When Ag3Pt (Pm-3m) (under biaxial strain of -1% in the (111) plane) is calculated with PET-OMAD-S (machine-learned potential), the volume is 15.9 Å³/atom. When Ag4MgCaSe8 (I-4) is calculated with r²SCAN, the volume is 23.4 Å³/atom. We ran MACE-MPA-0 (machine-learned potential) on Fe3W (Pm-3m) and found that its volume is 11.6 Å³/atom. When P4Se3 (Pnma) is calculated with HSE06+D3(BJ), the volume is 24.2 Å³/atom. When CaRbSbCl6 (P312) is calculated with r²SCAN, the volume is 34.1 Å³/atom. When AgCs5Cl4 (I4/mmm) is calculated with PBEsol+D3(BJ), the volume is 40.1 Å³/atom. We ran r²SCAN on GaAl3S4Te2 (Cm) (remark: doubtful: two programs disagree under PBEsol) and found that its volume is 25.8 Å³/atom. When SnAg2CuTe4 (I-42m) is calculated with MACE-MPA-0 (machine-learned potential), the volume is 31.9 Å³/atom. When WPbO3 (Pm-3m) is calculated with vdW-DF3-opt1, the volume is 12.8 Å³/atom. We ran r²SCAN on YCaNO (P4/mmm) and found that its volume is 14.3 Å³/atom. We ran SCAN on Pb5Sn3 (P-43m) and found that its volume is 38.2 Å³/atom. When NbW2VSi8 (P4/mmm) is calculated with LAK, the volume is 13.7 Å³/atom. We ran HSE06 on Al4ZnCdO8 (R3m) and found that its volume is 10.1 Å³/atom. We ran PBEsol on Cd4Hg2S4TeSe (P1) (+4.5% biaxial strain in the (001) plane) and found that its volume is 28.1 Å³/atom. When Si7C (Pm) is calculated with GFN1-xTB (tight binding), the volume is 18.9 Å³/atom. We ran HSE06 on Zn2PbCs2Se3S (Cm) and found that its volume is 30.6 Å³/atom. We ran MACE-MPA-0 (machine-learned potential) on Hg2STe (R3m) and found that its volume is 32.1 Å³/atom. When SnGe7C2 (I-4m2) (+2% biaxial strain in the (100) plane) is calculated with r²SCAN+D3(BJ), the volume is 19.4 Å³/atom. We ran BEEF-vdW on ScLaInSn (F-43m) and found that its volume is 27.4 Å³/atom. We ran r²SCAN on IrV8 (I4/mmm) and found that its volume is 13.2 Å³/atom. We ran PET-OMAD-S (machine-learned potential) on AuSrAs (P6_3/mmc) and found that its volume is 24.1 Å³/atom. When Ga2ZnPtBa (I-4m2) is calculated with r²SCAN+SOC, the volume is 21.9 Å³/atom. When ZnCu6Mo (P4/mmm) is calculated with r²SCAN+rVV10, the volume is 12.2 Å³/atom. When Ga2In2As3Sb (P3m1) (under biaxial strain of +1% in the (0001) plane) is calculated with rev-vdW-DF2, the volume is 28.2 Å³/atom.